When the Nb$_\text{Zr}$ defect in monoclinic zirconium(IV) oxide in P2$_{1}$/c (charge -1, spin 1, about C1 symmetry, nucleus: Nb with 7 O at 2.11 to 2.28 Å, part of the defect and with the most spin) is calculated with HSE06 (remark: transition-metal guests' couplings missed their lab check; much of the isotropic part may be the PAW potential's error; the PAW potential put a test molecule's isotropic part far off; the orbital term is left out, and may be large), the smallest-magnitude ⁹³Nb A-tensor eigenvalue is -202 MHz, the principal component of A(⁹³Nb) with the second-largest absolute value is -255 MHz, the largest-magnitude principal value of the ⁹³Nb hyperfine tensor is -299 MHz and the A$_{iso}$,core(⁹³Nb) is -43.2 MHz.